Calculated properties

1. AuGaGeTe4 (space group Aem2): PET-MAD-S 1.6 (machine-learned potential) atomic volume 31.3 Å³ per atom
2. In₂GaAlO₆ (space group No. 146): PBE+D3 atomic volume 11.2 Å³ per atom
3. TaMoSe₄ (space group No. 187): GGA-PBEsol (remark: doubtful: it includes the strain energy of another functional's geometry) formation energy from the elements -0.76 eV per atom
4. RePt2Ni (space group P4/mmm): GGA-PBEsol (remark: without LO-TO splitting) ω_max(Γ) 192 cm-1